{"compound": "Zr6ZnSn", "space_group": "P-6m2", "method": "r²SCAN", "first-step gravimetric H2 capacity [%]": 0.51}